formula  space group  functional  volume [Å³/atom]
GeTaS3  No. 62  DFT-r2SCAN  22.0